DFT results

HSE06 hybrid DFT predicts that Gd2Bi4O9 [I4/m] has a computed energy band gap of 2.98 eV. GW (G0W0@r²SCAN) predicts that glaserite-type K3ScV2O8 has a computed energy band gap of 5.67 eV. HSEsol predicts that LiMg3InO5 [Cmcm] has a computed energy band gap of 4.36 eV. DD-r²SCANH gives CaMgAlPN4 [I-4] a computed energy band gap of 6.11 eV.